Relaxed structures from a DFT study of Mg at the Σ11 (332)[1-10] symmetric tilt grain boundary in fcc Cu

They can include metastable forms and reference structures, such as a clean host or a free molecule. Learned potentials proposed many of the starting structures, and made any amorphous part.

A bicrystal and its third vector (Cu247Mg), relaxed in r2SCAN:
248
Lattice="10.1135 0 0 5.0567 11.8591 0.0064 -0.0001 0.0131 24.1732" pbc="T T T"
Cu 1.264 0.134 0.597
Cu 3.792 0.136 0.598
Cu 6.32 0.137 0.6
Cu 8.848 0.136 0.598
Cu 2.528 2.305 0.653
Cu 5.056 2.307 0.656
Cu 7.584 2.307 0.656
Cu 10.113 2.305 0.654
Cu 3.793 4.41 1.071
Cu 6.32 4.411 1.073
Cu 8.848 4.41 1.071
Cu 11.377 4.408 1.067
Cu 5.057 6.714 1.408
Cu 7.584 6.714 1.408
Cu 10.112 6.714 1.407
Cu 12.641 6.714 1.407
Cu 6.32 8.959 1.485
Cu 8.849 8.959 1.486
Cu 11.377 8.959 1.486
Cu 13.906 8.959 1.487
Cu 5.056 10.939 2.372
Cu 7.585 10.939 2.372
Cu 10.113 10.94 2.373
Cu 12.641 10.939 2.373
Cu 1.263 1.3 2.704
Cu 3.793 1.3 2.707
Cu 6.32 1.302 2.708
Cu 8.848 1.3 2.707
Cu 2.528 3.445 2.988
Cu 5.056 3.448 2.994
Cu 7.584 3.448 2.994
Cu 10.112 3.445 2.988
Cu 11.377 5.649 3.292
Cu 3.792 5.651 3.297
Cu 6.32 5.652 3.3
Cu 8.848 5.651 3.297
Cu 5.057 7.886 3.574
Cu 7.584 7.886 3.574
Cu 10.112 7.886 3.572
Cu 12.642 7.886 3.572
Cu 6.32 9.935 4.196
Cu 8.849 9.935 4.196
Cu 11.377 9.934 4.196
Cu 13.905 9.935 4.196
Cu 2.527 0.224 4.625
Cu 5.056 0.225 4.629
Cu 7.584 0.225 4.629
Cu 10.113 0.224 4.625
Cu 1.263 2.401 4.926
Cu 3.793 2.403 4.93
Cu 6.32 2.405 4.934
Cu 8.847 2.403 4.93
Cu 2.528 4.585 5.207
Cu 5.056 4.591 5.219
Cu 7.585 4.591 5.219
Cu 10.113 4.585 5.207
Cu 3.792 6.786 5.521
Cu 6.32 6.786 5.525
Cu 8.848 6.787 5.521
Cu 11.377 6.784 5.511
Cu 5.056 8.896 6.034
Cu 7.584 8.896 6.034
Cu 10.114 8.895 6.034
Cu 12.64 8.895 6.034
Cu 8.844 11.003 6.547
Cu 13.909 11.004 6.547
Cu 6.32 11.002 6.552
Cu 11.377 11.002 6.55
Cu 2.528 1.334 6.855
Cu 5.058 1.332 6.862
Cu 7.583 1.332 6.862
Cu 10.113 1.334 6.855
Cu 3.795 3.516 7.144
Cu 6.32 3.521 7.15
Cu 8.846 3.516 7.144
Cu 11.377 3.513 7.14
Cu 2.528 5.684 7.422
Cu 5.055 5.701 7.449
Cu 7.586 5.701 7.449
Cu 10.112 5.684 7.422
Cu 11.377 7.845 7.866
Cu 3.793 7.861 7.871
Cu 6.32 7.859 7.87
Cu 8.847 7.862 7.871
Cu 5.061 9.909 8.508
Cu 7.579 9.909 8.508
Cu 10.101 9.917 8.491
Cu 12.652 9.917 8.491
Cu 1.263 0.282 8.779
Cu 3.786 0.281 8.779
Cu 6.32 0.264 8.79
Cu 8.855 0.281 8.779
Cu 2.529 2.478 9.08
Cu 5.062 2.469 9.087
Cu 7.579 2.469 9.087
Cu 10.112 2.478 9.08
Cu 3.807 4.602 9.376
Cu 6.32 4.621 9.379
Cu 8.834 4.602 9.376
Cu 11.377 4.608 9.374
Cu 10.078 6.768 9.64
Cu 12.676 6.768 9.64
Cu 5.066 6.843 9.692
Cu 7.574 6.843 9.691
Cu 3.851 8.83 10.597
Cu 6.32 8.827 10.611
Cu 8.789 8.831 10.596
Mg 11.377 8.724 10.695
Cu 5.063 11.092 10.681
Cu 7.577 11.092 10.681
Cu 10.09 11.104 10.684
Cu 12.663 11.104 10.684
Cu 1.264 1.543 11.007
Cu 3.786 1.546 11.012
Cu 6.32 1.534 11.021
Cu 8.855 1.546 11.012
Cu 5.057 3.64 11.438
Cu 7.584 3.64 11.438
Cu 2.525 3.651 11.433
Cu 10.115 3.651 11.433
Cu 3.794 5.818 11.482
Cu 6.32 5.812 11.486
Cu 8.846 5.818 11.482
Cu 11.377 5.845 11.48
Cu 11.377 11.735 12.691
Cu 6.32 11.766 12.694
Cu 8.838 11.765 12.697
Cu 13.915 11.765 12.697
Cu 5.063 9.588 12.753
Cu 7.577 9.588 12.753
Cu 10.086 9.603 12.824
Cu 12.668 9.603 12.824
Cu 3.784 7.479 13.155
Cu 6.32 7.475 13.155
Cu 8.857 7.479 13.155
Cu 11.377 7.461 13.23
Cu 2.525 5.171 13.497
Cu 5.054 5.174 13.497
Cu 7.586 5.174 13.497
Cu 10.115 5.171 13.497
Cu 1.263 2.927 13.572
Cu 3.792 2.926 13.576
Cu 6.32 2.929 13.583
Cu 8.849 2.926 13.576
Cu 5.057 0.948 14.47
Cu 7.583 0.948 14.47
Cu 2.525 0.956 14.478
Cu 10.115 0.956 14.478
Cu 6.32 10.595 14.806
Cu 8.838 10.603 14.823
Cu 11.377 10.597 14.828
Cu 13.917 10.603 14.823
Cu 5.056 8.442 15.082
Cu 7.584 8.442 15.082
Cu 10.107 8.443 15.114
Cu 12.647 8.444 15.114
Cu 3.79 6.237 15.388
Cu 6.32 6.238 15.387
Cu 8.85 6.237 15.388
Cu 11.377 6.222 15.414
Cu 2.529 3.998 15.667
Cu 5.056 4.003 15.666
Cu 7.585 4.003 15.666
Cu 10.112 3.998 15.667
Cu 1.264 1.955 16.303
Cu 3.794 1.954 16.299
Cu 6.32 1.954 16.296
Cu 8.847 1.954 16.299
Cu 5.059 11.669 16.737
Cu 7.581 11.669 16.737
Cu 10.112 11.667 16.737
Cu 12.642 11.667 16.737
Cu 6.32 9.484 17.025
Cu 8.845 9.485 17.035
Cu 11.377 9.484 17.042
Cu 13.909 9.485 17.035
Cu 5.056 7.297 17.308
Cu 7.584 7.297 17.308
Cu 10.112 7.293 17.321
Cu 12.641 7.293 17.321
Cu 3.792 5.101 17.615
Cu 6.32 5.103 17.613
Cu 8.849 5.101 17.615
Cu 11.377 5.095 17.626
Cu 2.529 2.993 18.136
Cu 5.057 2.995 18.133
Cu 7.584 2.995 18.133
Cu 10.111 2.993 18.136
Cu 1.264 0.89 18.659
Cu 3.792 0.889 18.657
Cu 6.32 0.889 18.656
Cu 8.849 0.889 18.657
Cu 5.057 10.552 18.96
Cu 7.584 10.552 18.96
Cu 10.112 10.552 18.963
Cu 12.642 10.552 18.963
Cu 3.792 8.364 19.243
Cu 6.32 8.364 19.239
Cu 8.848 8.364 19.243
Cu 11.377 8.363 19.248
Cu 5.056 6.185 19.538
Cu 7.584 6.185 19.539
Cu 10.113 6.183 19.545
Cu 12.641 6.183 19.545
Cu 3.792 4.035 19.97
Cu 6.32 4.036 19.968
Cu 8.848 4.035 19.97
Cu 11.377 4.032 19.974
Cu 2.529 1.988 20.603
Cu 5.057 1.989 20.601
Cu 7.584 1.989 20.602
Cu 10.112 1.988 20.603
Cu 6.32 11.61 20.878
Cu 8.848 11.611 20.879
Cu 11.377 11.611 20.878
Cu 13.906 11.611 20.879
Cu 5.056 9.405 21.181
Cu 7.585 9.405 21.18
Cu 10.112 9.405 21.183
Cu 12.641 9.406 21.183
Cu 3.792 7.258 21.465
Cu 6.32 7.258 21.464
Cu 8.848 7.258 21.465
Cu 11.377 7.258 21.467
Cu 2.528 5.037 21.797
Cu 5.056 5.038 21.794
Cu 7.584 5.038 21.794
Cu 10.113 5.037 21.797
Cu 3.792 3.061 22.689
Cu 6.32 3.062 22.689
Cu 8.848 3.061 22.689
Cu 11.377 3.059 22.688
Cu 2.528 0.814 22.765
Cu 5.056 0.815 22.766
Cu 7.584 0.815 22.766
Cu 10.113 0.814 22.766
Cu 6.32 10.365 23.102
Cu 8.848 10.366 23.104
Cu 11.377 10.366 23.104
Cu 13.906 10.366 23.103
Cu 5.056 8.26 23.518
Cu 7.584 8.261 23.518
Cu 10.112 8.261 23.518
Cu 12.641 8.261 23.518
Cu 3.792 6.09 23.573
Cu 6.32 6.089 23.572
Cu 8.848 6.09 23.573
Cu 11.377 6.091 23.573
